First-principles data

Compound & Space group & Case & Method & Remark & Vacancy-induced change in total magnetic moment [μB] \\
\hline
CaSc2O4 & Pnma & neutral Ca vacancy & r²SCAN & - & 1.05 \\
monoclinic LiNi$_{3}$O$_{4}$ & C2/m, No. 12 & neutral V$_{\mathrm{Ni}}$ defect & r2SCAN+U & - & 0.00 \\
YZr2N3 & Immm & neutral N vacancy & r²SCAN & - & 0.00 \\
monoclinic gadolinium pyrosilicate & P2$_{1}$/c, No. 14 & neutral V$_{\mathrm{O}}$ defect & r²SCAN & - & 0.00 \\
monoclinic Hf$_{2}$GaGe & P2$_{1}$/m, No. 11 & neutral V$_{\mathrm{Hf}}$ defect & r²SCAN & - & 0.00 \\
LiAgV2O4F4 & P2/c & neutral O vacancy & r2SCAN+rVV10 & - & 2 \\
ScIn3S6 & R3 & neutral In vacancy & r2SCAN+rVV10 & - & 1 \\
monoclinic Ti$_{3}$CO$_{3}$ & P2$_{1}$/m, No. 11 & neutral V$_{\mathrm{O}}$ defect & r²SCAN & - & 0.00 \\
hexagonal Cr$_{4}$OsGaC$_{2}$ & P$\bar{6}$m2, No. 187 & neutral V$_{\mathrm{Ga}}$ defect & r²SCAN & - & 0.65 \\
orthorhombic InWO$_{4}$ & Cmmm, No. 65 & neutral V$_{\mathrm{O}}$ defect & r2SCAN+U & - & 0.00 \\
tetragonal MgCd$_{3}$S$_{4}$ & P$\bar{4}$m2, No. 115 & neutral V$_{\mathrm{S}}$ defect & r²SCAN & - & 0.00 \\
orthorhombic Ca$_{3}$Au$_{2}$Bi$_{2}$ & Cmmm, No. 65 & neutral V$_{\mathrm{Bi}}$ defect & r2SCAN+rVV10 & - & 0.00 \\
tetragonal PZT 50/50 & P4mm, No. 99 & neutral V$_{\mathrm{O}}$ defect & r2SCAN+U & - & 0.00 \\
orthorhombic Dy$_{3}$Ir$_{3}$Ga$_{8}$ & Immm, No. 71 & neutral V$_{\mathrm{Ga}}$ defect & r²SCAN & 4f moments left out & 0.00 \\
tetragonal SrPd$_{4}$Sb$_{2}$ & P4$_{2}$/mnm, No. 136 & neutral V$_{\mathrm{Sb}}$ defect & r²SCAN & - & 0.00 \\
orthorhombic Ca$_{2}$Rh$_{2}$As & Fdd2, No. 43 & neutral V$_{\mathrm{Ca}}$ defect & r²SCAN & - & 0.00 \\
CaLaMnSbO6 & Pc & neutral Mn vacancy & r2SCAN+U & - & 5 \\
zinc-blende GaP & F-43m & neutral Ga vacancy & r²SCAN & - & 1.96 \\
orthorhombic NbCoGe & Pnma, No. 62 & neutral V$_{\mathrm{Nb}}$ defect & GGA-PBEsol & - & 0.00 \\
tetragonal BeZnSi$_{2}$P$_{4}$ & I$\bar{4}$, No. 82 & neutral V$_{\mathrm{Zn}}$ defect & r²SCAN & - & 0.00 \\
monoclinic ScZr$_{5}$N$_{6}$ & C2/m, No. 12 & neutral V$_{\mathrm{N}}$ defect & r²SCAN & - & 0.00 \\
orthorhombic BaCu$_{2}$Te$_{2}$ & Pnma, No. 62 & neutral V$_{\mathrm{Cu}}$ defect & r²SCAN & - & 0.00 \\
Y4CuTe3 & R-3m & neutral Cu vacancy & r2SCAN+rVV10 & - & 0.00 \\
Cu₂CdGeSeS₃ & No. 8 & neutral missing Cu atom & r²SCAN & - & 0.00 \\